When a Zn atom (bonded to 4 O; 3.61 Å from the defect) at interstitial H (charge -1; as a hydroxyl; nearest metals Ga at 2.5 Å, Zn at 2.6 Å, Zn at 2.6 Å, In at 2.6 Å and Zn at 2.7 Å) in a-InGaZnO (In:Ga:Zn = 1:1:4) is calculated with LAK on r2SCAN geometries (remark: such values missed their lab check; a learned potential made the glass; it may ionize in a larger cell; metals trap two of the electrons, and in HSE06 such forms are almost never as stable as charge +1), the C_Q(⁶⁷Zn) is 11.2 MHz.